| Formula | Space group | System | Theory | Remark | Result |
|---|---|---|---|---|---|
| Cu3AsSe2S2 | C2 | (101) surface | RPBE | on (101), C next to Se, O to As | Ea(CO2(g) dissociative adsorption, RPBE) 2.586 eV; transition-state energy ETS for dissociative adsorption of CO2 with the RPBE functional 2.59 eV |
| Cu1 Ge1 P3 Si1(010) surface | Cm | - | RPBE | on (010), C next to P, O to Si | Ea(CO2(g) dissociative adsorption, RPBE) 0.762 eV; RPBE dissociative adsorption energy of CO2 (adjacent fragments) 0.75 eV; transition-state energy ETS for dissociative adsorption of CO2 with the RPBE functional 0.76 eV |
| La5Ga2Bi | I4/mcm | (001) surface | RPBE | on (001), with the saddle 2.02 eV below the gas | Ea(CO2(g) dissociative adsorption, RPBE) 0.00 eV |
| Cu9 Sn2 Y1(001) surface | P4/mbm | - | RPBE | on the Cu side of (001), next to Cu | Ea(CO2(g) dissociative adsorption, RPBE) 1.21 eV; transition-state energy ETS for dissociative adsorption of CO2 with the RPBE functional 1.21 eV; RPBE dissociative adsorption energy of CO2 (adjacent fragments) 0.86 eV |
| Co1 Ir4(0001) surface | R-3m | - | RPBE | on the first side of (0001), next to Ir | Ea(CO2(g) dissociative adsorption, RPBE) 1.097 eV; transition-state energy ETS for dissociative adsorption of CO2 with the RPBE functional 1.10 eV; RPBE dissociative adsorption energy of CO2 (adjacent fragments) -0.21 eV |
| FeCo6Ga3 | P21/m | (10-2) surface | RPBE | on (10−2), C next to Co, O to Co and Fe | Ea(CO2(g) dissociative adsorption, RPBE) 0.596 eV; transition-state energy ETS for dissociative adsorption of CO2 with the RPBE functional 0.60 eV |
| As1 Cu1 Ge1 Se1(11-20) surface | R3m | - | RPBE | on (11−20), C next to Ge, O to As | Ea(CO2(g) dissociative adsorption, RPBE) 2.052 eV; transition-state energy ETS for dissociative adsorption of CO2 with the RPBE functional 2.05 eV; RPBE dissociative adsorption energy of CO2 (adjacent fragments) 1.99 eV |
| As1 Co1 S1(100) surface | Pca21 | - | RPBE | on (100), C nearest to Co, O to As | Ea(CO2(g) dissociative adsorption, RPBE) 1.414 eV |